DFT results

- C on O's site in a stack of amorphous Al2O3 between Ru(0001) electrodes, 1.3 Å from the electrode's outer plane at interface 1, at a site bonded to 2 Al + 1 Ru, 10.5×10¹³ per cm²: PBEsol (remark: one site in one model; the defect moves or rebonds away from this site; not checked against measurements) formation energy at the electrode's Fermi level (against graphite and O2 molecules) 3.51 eV
- La in place of Zr in the TiN(111)/Hf$_{0.5}$Zr$_{0.5}$O$_{2}$ (orthorhombic)/TiN(111) heterostructure with a surplus of 5.6 O per nm², 2.9 Å from the outermost electrode plane at interface 2, site bonded to 6 O, 6.3×10¹³ cm⁻²: LAK (remark: one site in one model; not checked against measurements) formation energy at the electrode's Fermi level (against double hcp La and hcp Zr) -0.20 eV
- V_O defect in the TiN(001)–m-ZrO$_{2}$(010)–TiN(001) sandwich, in m-ZrO$_{2}$, 9.9 Å from the outermost atomic plane of the electrode at interface 2, coordinated by 3 Zr, 9.2×10¹³ cm⁻²: HSE06 (remark: one site in one model; not checked against measurements) formation energy at the electrode's Fermi level (against O2 molecules) 6.28 eV, scavenging energy to move this site's O into the electrode (negative if favourable) (in a vacancy of N that the electrode already has) 2.30 eV, energy to move this site's O to the nearer interface (negative if favourable) 0.96 eV
- O vacancy in a stack of amorphous HfO$_{2}$ sandwiched between W(110) electrodes, with an excess of 6.2 O per nm², at interface 1, 1.5 Å away from the last atomic plane of the electrode, bonded to 1×Hf and 2×W, 8.8×10¹³ cm⁻²: LAK (remark: one site in one model; not checked against measurements) formation energy at the electrode's Fermi level (against O2 molecules) 4.12 eV, scavenging energy to move this site's O into the electrode (negative if favourable) (between the electrode's inner atoms) 4.60 eV, energy to move this site's O to the nearer interface (negative if favourable) 0.24 eV
- chlorine in place of oxygen in a stack of (010)-oriented monoclinic HfO$_{2}$ between (110)-oriented molybdenum electrodes with 5.6 additional oxygen atoms per square nanometer, in m-HfO$_{2}$, 10.1 Å from the outermost atomic plane of the electrode at interface 1, coordinated by 3 Hf, 9.4×10¹³ cm⁻²: LAK (remark: one site in one model; not checked against measurements) formation energy at the electrode's Fermi level (against Cl2 molecules and O2 molecules) 5.44 eV
- O vacancy in a stack of amorphous Al$_{2}$O$_{3}$ sandwiched between W(110) electrodes, with an excess of 6.2 O per nm², site in the amorphous Al$_{2}$O$_{3}$ film with 4 Al bonds, 5.4 Å from the electrode's outermost plane at interface 1, 8.8×10¹³ cm⁻²: r2SCAN (remark: one site in one model; includes a wider rearrangement of the stack; a lone defect's would differ; not checked against measurements) formation energy at the electrode's Fermi level (against O2 molecules) 4.75 eV, scavenging energy to move this site's O into the electrode (negative if favourable) (between the electrode's inner atoms) 5.13 eV, energy to move this site's O to the nearer interface (negative if favourable) 0.34 eV
- Al on Hf's site in a stack of amorphous HfO2 between TaN(001) electrodes with 4.8 more O per nm², 2.7 Å from the electrode's outer plane at interface 1, at a site bonded to 1 N + 6 O, 8.0×10¹³ per cm²: PBEsol (remark: one site in one model; includes a wider rearrangement of the stack; not checked against measurements) formation energy at the electrode's Fermi level (against fcc Al and hcp Hf) 2.34 eV
- V_O defect in the TiN(001)–m-HfO$_{2}$(010)–TiN(001) sandwich, in m-HfO$_{2}$, 4.4 Å from the outermost atomic plane of the electrode at interface 2, coordinated by 4 Hf, 9.4×10¹³ cm⁻²: LAK (remark: one site in one model; not checked against measurements) formation energy at the electrode's Fermi level (against O2 molecules) 6.14 eV, scavenging energy to move this site's O into the electrode (negative if favourable) (on an inner site of the electrode's N, which is pushed towards the interface or into it) 6.40 eV, scavenging energy to move this site's O into the electrode (negative if favourable) (in a vacancy of N that the electrode already has) 1.70 eV, energy to move this site's O to the nearer interface (negative if favourable) 0.62 eV
- V_O defect in a stack of a-SiO$_{2}$ sandwiched between TaN(001) electrodes, with added O at an areal density of 4.0 nm⁻², site in the amorphous SiO$_{2}$ film with 2 Si bonds, 5.9 Å from the electrode's outermost plane at interface 1, 8.0×10¹³ cm⁻²: r2SCAN (remark: one site in one model; not checked against measurements) formation energy at the electrode's Fermi level (against O2 molecules) 5.77 eV, energy to move this site's O to the nearer interface (negative if favourable) 2.07 eV
- an N vacancy in a stack of amorphous Al2O3 between TaN(001) electrodes with 4.8 more O per nm², in the electrode's outer plane at interface 1, at a site bonded to 5 Ta, 8.0×10¹³ per cm²: HSE06 (remark: one site in one model; includes a wider rearrangement of the stack; not checked against measurements) formation energy at the electrode's Fermi level (against N2 molecules) 2.13 eV
- an O vacancy in a stack of monoclinic HfO2(010) between Pt(111) electrodes, 9.7 Å from the electrode's outer plane at interface 1, in the monoclinic HfO2, at a site bonded to 3 Hf, 9.4×10¹³ per cm²: LAK (remark: one site in one model; includes a wider rearrangement of the stack; a lone defect's would differ; includes a false magnetism of the electrode; far spins add noise; not checked against measurements) formation energy at the electrode's Fermi level (against O2 molecules) 5.75 eV, scavenging energy to move this site's O into the electrode (negative if favourable) (between the electrode's inner atoms) 7.01 eV, energy to move this site's O to the nearer interface (negative if favourable) 3.46 eV
- Y on Hf's site in a stack of amorphous HfO2 between Ru(0001) electrodes, 2.7 Å from the electrode's outer plane at interface 1, at a site bonded to 5 O + 3 Ru, 10.5×10¹³ per cm²: r2SCAN (remark: one site in one model; not checked against measurements) formation energy at the electrode's Fermi level (against hcp Y and hcp Hf) -0.31 eV